- tetragonal CuMgCa in No. 129, neutral carbon in an interstitial position (Cᵢ), 48-atom cell: r2SCAN max. displacement of host atoms 0.151 Å
- hexagonal ordered Ge₀.₇₅Si₀.₂₅C in No. 187, neutral interstitial germanium (Geᵢ), 32-atom cell: r2SCAN+D3(BJ) max. displacement of host atoms 1.104 Å